{"compound": "aqueous conversion of [Sn(C2H9N2)(OH)(H2O)3]²⁺ (roughly square pyramidal, singlet, ligand bound by 1 amine N, protonated at amine N) to [Sn(C2H8N2)(H2O)2]²⁺ (seesaw, singlet, ligand bound by 2 amine N)", "system": "balanced by liquid water; ligand, in any protonation state: ethylenediamine", "method": "LC-ωPBE-D3(BJ)/SMD//B3LYP-D4 with no outer waters", "remark": "not checked against measurements", "standard free energy change ΔG° at 25 °C [kJ mol⁻¹]": -26.1}
{"compound": "the aqueous conversion of [Cu(C8H4O4)(H2O)2]⁻ (T-shaped, singlet, ligand bound by 1 carboxyl O) to [Cu(C8H4O4)(H2O)]⁻ (linear, singlet, ligand bound by 1 carboxyl O)", "system": "balanced by liquid water; ligand, in any protonation state: phthalate", "method": "ωB97M-V/SMD//B3LYP-D4 with no outer waters", "remark": "not checked against measurements", "standard free energy change ΔG° at 25 °C [kJ mol⁻¹]": -1.8}
{"compound": "the aqueous conversion of [AsO2(H3SiO4)2]⁻ (tetrahedral, singlet, ligand bound by 2 O, protonated at O ×6) to [AsO(H3SiO4)2(OH)2]⁻ (trigonal bipyramidal, singlet, ligand bound by 2 O, protonated at O ×6)", "system": "balanced by liquid water; ligand, in any protonation state: silicate", "method": "PBE0-D3(BJ)/SMD//B3LYP-D4 with no outer waters", "remark": "not checked against measurements", "standard free energy change ΔG° at 25 °C [kJ mol⁻¹]": 28.2}
{"compound": "the aqueous conversion of [Te(C2HO4)(OH)3] (seesaw, singlet, ligand bound by 1 carboxyl O, protonated at carboxyl O) to [Te(C2O4)(OH)2] (seesaw, singlet, ligand bound by 2 carboxyl O)", "system": "balanced by liquid water; ligand, in any protonation state: oxalate", "method": "r2SCAN-D4/SMD//B3LYP-D4 with no outer waters", "remark": "not checked against measurements", "standard free energy change ΔG° at 25 °C [kJ mol⁻¹]": 4.2}
{"compound": "the aqueous conversion of [BaF(H2O)7]⁺ (distorted dodecahedral, singlet) to [BaF(H2O)6]⁺ (pentagonal bipyramidal, singlet)", "system": "balanced by liquid water", "method": "r2SCAN-D4/SMD//B3LYP-D4 with no outer waters", "remark": "not checked against measurements", "standard free energy change ΔG° at 25 °C [kJ mol⁻¹]": -4.5}
{"compound": "aqueous conversion of [Cu(C6H8N3O2)(H2O)] (trigonal planar, singlet, ligand bound by 1 amine N and 1 ring N, protonated at ring N) to [Cu(C6H8N3O2)(H2O)] (T-shaped, singlet, ligand bound by 1 amine N and 1 ring N, protonated at ring N)", "system": "ligand, in any protonation state: L-histidinate", "method": "ωB97M-V/SMD//B3LYP-D4 with 12 explicit outer waters and a learned potential's vibrations", "remark": "not checked against measurements; unsure by about 10 kJ/mol", "standard free energy change ΔG° at 25 °C [kJ mol⁻¹]": 5.0}
{"compound": "the aqueous conversion of [Co(C6H6NO6)(H2O)2]⁻ (distorted octahedral, quartet, ligand bound by 1 amine N and 3 carboxyl O) to [Co(C6H6NO6)(H2O)]⁻ (trigonal bipyramidal, quartet, ligand bound by 1 amine N and 3 carboxyl O)", "system": "balanced by liquid water; ligand, in any protonation state: nitrilotriacetate", "method": "ωB97M-V/SMD//B3LYP-D4 with no outer waters", "remark": "not checked against measurements", "standard free energy change ΔG° at 25 °C [kJ mol⁻¹]": -4.6}
{"compound": "aqueous conversion of [Mo(C2H3O2)(OH)3(H2O)2] (distorted octahedral, triplet, ligand bound by 1 carboxyl O) to [Mo(C2H3O2)(OH)3(H2O)] (trigonal bipyramidal, triplet, ligand bound by 1 carboxyl O)", "system": "balanced by liquid water; ligand, in any protonation state: acetate", "method": "PBE0-D3(BJ)/SMD//B3LYP-D4 with no outer waters", "remark": "not checked against measurements", "standard free energy change ΔG° at 25 °C [kJ mol⁻¹]": -5.8}
{"compound": "aqueous conversion of [Ce(C2H6O7P2)(H2O)6]⁺ (capped square antiprismatic, doublet, ligand bound by 1 alcohol OH and 2 phosphoryl O, protonated at coordinated alcohol O and phosphoryl O ×2) to [Ce(C2H6O7P2)(H2O)5]⁺ (capped trigonal prismatic, doublet, ligand bound by 2 phosphoryl O, protonated at alcohol O and phosphoryl O ×2)", "system": "balanced by liquid water; ligand, in any protonation state: 1-hydroxyethane-1,1-diphosphonate", "method": "ωB97M-V/SMD//B3LYP-D4 with no outer waters", "remark": "not checked against measurements", "standard free energy change ΔG° at 25 °C [kJ mol⁻¹]": 2.4}
{"compound": "the aqueous conversion of [Ba(H2SiO4)(H2O)8] (distorted capped square antiprismatic, singlet, ligand bound by 1 O, protonated at O ×2) to [Ba(H3SiO4)(OH)(H2O)6] (dodecahedral, singlet, ligand bound by 1 O, protonated at O ×3)", "system": "balanced by liquid water; ligand, in any protonation state: silicate", "method": "PBE0-D3(BJ)/SMD//B3LYP-D4 with no outer waters", "remark": "not checked against measurements", "standard free energy change ΔG° at 25 °C [kJ mol⁻¹]": -3.7}
{"compound": "aqueous conversion of [Zn(C7H3NO4)(H2O)4] (octahedral, singlet, ligand bound by 1 carboxyl O and 1 ring N) to [Zn(C7H3NO4)(H2O)3] (trigonal bipyramidal, singlet, ligand bound by 1 carboxyl O and 1 ring N)", "system": "balanced by liquid water; ligand, in any protonation state: dipicolinate", "method": "PBE0-D3(BJ)/SMD//B3LYP-D4 with no outer waters", "remark": "not checked against measurements", "standard free energy change ΔG° at 25 °C [kJ mol⁻¹]": -4.9}
{"compound": "aqueous conversion of [Ce(C4H2O4)(H2O)8]⁺ (capped square antiprismatic, doublet, ligand bound by 1 carboxyl O) to [Ce(C4H2O4)(H2O)7]⁺ (dodecahedral, doublet, ligand bound by 1 carboxyl O)", "system": "balanced by liquid water; ligand, in any protonation state: maleate", "method": "PBE0-D3(BJ)/SMD//B3LYP-D4 with no outer waters", "remark": "not checked against measurements", "standard free energy change ΔG° at 25 °C [kJ mol⁻¹]": -11.0}
{"compound": "aqueous conversion of [Mn(C2H8N2)(OH)(H2O)2]⁺ (distorted trigonal bipyramidal, sextet, ligand bound by 2 amine N) to [Mn(C2H8N2)(OH)(H2O)4]⁺ (octahedral, sextet, ligand bound by 1 amine N)", "system": "balanced by liquid water; ligand, in any protonation state: ethylenediamine", "method": "ωB97M-V/SMD//B3LYP-D4 with no outer waters", "remark": "not checked against measurements", "standard free energy change ΔG° at 25 °C [kJ mol⁻¹]": 24.6}
{"compound": "the aqueous conversion of [ReO2(C6H6O7)(OH)(H2O)] (distorted octahedral, singlet, ligand bound by 1 alcohol O and 1 carboxyl O, protonated at carboxyl O ×2) to [ReO3(C6H7O7)] (trigonal bipyramidal, singlet, ligand bound by 1 alcohol O and 1 carboxyl O, protonated at carboxyl O ×3)", "system": "balanced by liquid water; ligand, in any protonation state: citrate", "method": "r2SCAN-D4/SMD//B3LYP-D4 with no outer waters", "remark": "not checked against measurements", "standard free energy change ΔG° at 25 °C [kJ mol⁻¹]": -15.0}
{"compound": "aqueous conversion of [TeOF(OH)2]⁻ (seesaw, singlet) to [TeF(OH)4]⁻ (square pyramidal, singlet)", "system": "liquid water as the balancing species", "method": "r2SCAN-D4/SMD//B3LYP-D4 with no outer waters", "remark": "not checked against measurements", "standard free energy change ΔG° at 25 °C [kJ mol⁻¹]": 20.4}
{"compound": "aqueous conversion of [Pt(C3H2O4)(OH)(H2O)]⁻ (square planar, singlet, ligand bound by 2 carboxyl O) to [Pt(C3H3O4)(OH)2(H2O)]⁻ (square planar, singlet, ligand bound by 1 carboxyl O, protonated at carboxyl O)", "system": "balanced by liquid water; ligand, in any protonation state: malonate", "method": "LC-ωPBE-D3(BJ)/SMD//B3LYP-D4 with no outer waters", "remark": "not checked against measurements", "standard free energy change ΔG° at 25 °C [kJ mol⁻¹]": 39.7}
{"compound": "aqueous conversion of [Co(H2PO4)2(H2O)4]⁺ (octahedral, singlet, ligand bound by 2 phosphoryl O, protonated at phosphoryl O ×4) to [Co(H2PO4)(H3PO4)(OH)(H2O)2]⁺ (trigonal bipyramidal, quintet, ligand bound by 2 phosphoryl O, protonated at phosphoryl O ×5)", "system": "balanced by liquid water; ligand, in any protonation state: phosphate", "method": "LC-ωPBE-D3(BJ)/SMD//B3LYP-D4 with no outer waters", "remark": "not checked against measurements", "standard free energy change ΔG° at 25 °C [kJ mol⁻¹]": 38.9}
{"compound": "aqueous conversion of [Mn(C2O4)2(H2O)2]²⁻ (distorted octahedral, sextet, ligand bound by 4 carboxyl O) to [Mn(C2O4)2(H2O)]²⁻ (trigonal bipyramidal, sextet, ligand bound by 4 carboxyl O)", "system": "balanced by liquid water; ligand, in any protonation state: oxalate", "method": "ωB97M-V/SMD//B3LYP-D4 with no outer waters", "remark": "not checked against measurements", "standard free energy change ΔG° at 25 °C [kJ mol⁻¹]": 3.0}
{"compound": "aqueous conversion of [Ni(C3H4N2)3(H2O)3]²⁺ (octahedral, triplet, ligand bound by 3 ring N, protonated at ring N ×3) to [Ni(C3H4N2)3(H2O)2]²⁺ (square pyramidal, triplet, ligand bound by 3 ring N, protonated at ring N ×3)", "system": "balanced by liquid water; ligand, in any protonation state: imidazole", "method": "ωB97M-V/SMD//B3LYP-D4 with no outer waters", "remark": "not checked against measurements", "standard free energy change ΔG° at 25 °C [kJ mol⁻¹]": 19.0}
{"compound": "aqueous conversion of [Sn(HPO4)(OH)3(H2O)2]⁻ (octahedral, singlet, ligand bound by 1 phosphoryl O, protonated at phosphoryl O) to [Sn(H2PO4)(OH)4]⁻ (trigonal bipyramidal, singlet, ligand bound by 1 phosphoryl O, protonated at phosphoryl O ×2)", "system": "balanced by liquid water; ligand, in any protonation state: phosphate", "method": "ωB97M-V/SMD//B3LYP-D4 with no outer waters", "remark": "not checked against measurements", "standard free energy change ΔG° at 25 °C [kJ mol⁻¹]": 4.6}
{"compound": "aqueous conversion of [Ta(C2O4)3(H2O)2]⁻ (dodecahedral, singlet, ligand bound by 6 carboxyl O) to [Ta(C2HO4)(C2O4)2(OH)(H2O)]⁻ (pentagonal bipyramidal, singlet, ligand bound by 5 carboxyl O, protonated at carboxyl O)", "system": "balanced by liquid water; ligand, in any protonation state: oxalate", "method": "PBE0-D3(BJ)/SMD//B3LYP-D4 with no outer waters", "remark": "not checked against measurements", "standard free energy change ΔG° at 25 °C [kJ mol⁻¹]": 3.4}
{"compound": "the aqueous conversion of [Ce(C7H5O2)(H2O)7]²⁺ (capped square antiprismatic, doublet, ligand bound by 2 carboxyl O) to [Ce(C7H5O2)(H2O)8]²⁺ (tricapped trigonal prismatic, doublet, ligand bound by 1 carboxyl O)", "system": "balanced by liquid water; ligand, in any protonation state: benzoate", "method": "PBE0-D3(BJ)/SMD//B3LYP-D4 with no outer waters", "remark": "not checked against measurements", "standard free energy change ΔG° at 25 °C [kJ mol⁻¹]": 4.2}
{"compound": "aqueous conversion of [Mg(C3H3O4)(H2O)4]⁺ (octahedral, singlet, ligand bound by 2 carboxyl O, protonated at carboxyl O) to [Mg(C3H3O4)(H2O)5]⁺ (octahedral, singlet, ligand bound by 1 carboxyl O, protonated at carboxyl O)", "system": "balanced by liquid water; ligand, in any protonation state: malonate", "method": "LC-ωPBE-D3(BJ)/SMD//B3LYP-D4 with no outer waters", "remark": "not checked against measurements", "standard free energy change ΔG° at 25 °C [kJ mol⁻¹]": 7.8}
{"compound": "aqueous conversion of [Ce(C6H4O2)2(H2O)4]⁻ (distorted dodecahedral, doublet, ligand bound by 4 phenolic O) to [Ce(C6H4O2)2(H2O)3]⁻ (capped trigonal prismatic, doublet, ligand bound by 4 phenolic O)", "system": "balanced by liquid water; ligand, in any protonation state: catecholate", "method": "LC-ωPBE-D3(BJ)/SMD//B3LYP-D4 with no outer waters", "remark": "not checked against measurements", "standard free energy change ΔG° at 25 °C [kJ mol⁻¹]": -11.8}
{"compound": "aqueous conversion of [Co(C3H2O4)2(H2O)2]⁻ (octahedral, singlet, ligand bound by 4 carboxyl O) to [Co(C3H2O4)2(H2O)2]⁻ (octahedral, quintet, ligand bound by 4 carboxyl O)", "system": "ligand, in any protonation state: malonate", "method": "r2SCAN-D4/SMD//B3LYP-D4 with no outer waters", "remark": "not checked against measurements", "standard free energy change ΔG° at 25 °C [kJ mol⁻¹]": 47.9}
{"compound": "aqueous conversion of [Fe(H3SiO4)(OH)(H2O)4] (octahedral, quintet, ligand bound by 1 O, protonated at O ×3) to [Fe(H3SiO4)(OH)(H2O)2] (tetrahedral, quintet, ligand bound by 1 O, protonated at O ×3)", "system": "balanced by liquid water; ligand, in any protonation state: silicate", "method": "ωB97M-V/SMD//B3LYP-D4 with no outer waters", "remark": "not checked against measurements", "standard free energy change ΔG° at 25 °C [kJ mol⁻¹]": -6.6}
{"compound": "aqueous conversion of [Bi(C2O4)2(H2O)4]⁻ (dodecahedral, singlet, ligand bound by 4 carboxyl O) to [Bi(C2O4)2(H2O)3]⁻ (capped trigonal prismatic, singlet, ligand bound by 4 carboxyl O)", "system": "balanced by liquid water; ligand, in any protonation state: oxalate", "method": "ωB97M-V/SMD//B3LYP-D4 with 12 explicit outer waters and a learned potential's vibrations", "remark": "not checked against measurements; unsure by about 10 kJ/mol", "standard free energy change ΔG° at 25 °C [kJ mol⁻¹]": 8.0}
{"compound": "aqueous conversion of [Zr(C9H6NO)(OH)(H2O)4]²⁺ (distorted pentagonal bipyramidal, singlet, ligand bound by 1 phenolic O and 1 ring N) to [Zr(C9H7NO)(OH)2(H2O)4]²⁺ (pentagonal bipyramidal, singlet, ligand bound by 1 phenolic O, protonated at ring N)", "system": "balanced by liquid water; ligand, in any protonation state: 8-hydroxyquinolinate", "method": "LC-ωPBE-D3(BJ)/SMD//B3LYP-D4 with no outer waters", "remark": "not checked against measurements", "standard free energy change ΔG° at 25 °C [kJ mol⁻¹]": 13.6}
{"compound": "aqueous conversion of [MoO(C3H2O4)(OH)(H2O)2] (distorted octahedral, doublet, ligand bound by 2 carboxyl O) to [MoO(C3H2O4)(OH)(H2O)] (trigonal bipyramidal, doublet, ligand bound by 2 carboxyl O)", "system": "balanced by liquid water; ligand, in any protonation state: malonate", "method": "r2SCAN-D4/SMD//B3LYP-D4 with no outer waters", "remark": "not checked against measurements", "standard free energy change ΔG° at 25 °C [kJ mol⁻¹]": 6.8}
{"compound": "the aqueous conversion of [La(SO4)(OH)(H2O)6] (dodecahedral, singlet, ligand bound by 1 sulfuryl O) to [La(SO4)(OH)(H2O)3] (trigonal prismatic, singlet, ligand bound by 2 sulfuryl O)", "system": "balanced by liquid water; ligand, in any protonation state: sulfate", "method": "ωB97M-V/SMD//B3LYP-D4 with 12 explicit outer waters and a learned potential's vibrations", "remark": "not checked against measurements; unsure by about 10 kJ/mol", "standard free energy change ΔG° at 25 °C [kJ mol⁻¹]": 60.0}
{"compound": "aqueous conversion of [Fe(C2H7NO)2(H2O)2]²⁺ (octahedral, quintet, ligand bound by 2 alcohol OH and 2 amine N, protonated at coordinated alcohol O ×2) to [Fe(C2H7NO)2(H2O)3]²⁺ (octahedral, quintet, ligand bound by 1 alcohol OH and 2 amine N, protonated at alcohol O and coordinated alcohol O)", "system": "balanced by liquid water; ligand, in any protonation state: ethanolamine", "method": "PBE0-D3(BJ)/SMD//B3LYP-D4 with no outer waters", "remark": "not checked against measurements", "standard free energy change ΔG° at 25 °C [kJ mol⁻¹]": 16.8}
{"compound": "the aqueous conversion of [Ba(C6H6O7)(H2O)8] (distorted bicapped square antiprismatic, singlet, ligand bound by 1 alcohol OH and 1 carboxyl O, protonated at carboxyl O and coordinated alcohol O) to [Ba(C6H6O7)(H2O)7] (capped square antiprismatic, singlet, ligand bound by 2 carboxyl O, protonated at alcohol O and carboxyl O)", "system": "balanced by liquid water; ligand, in any protonation state: citrate", "method": "LC-ωPBE-D3(BJ)/SMD//B3LYP-D4 with no outer waters", "remark": "not checked against measurements", "standard free energy change ΔG° at 25 °C [kJ mol⁻¹]": -25.6}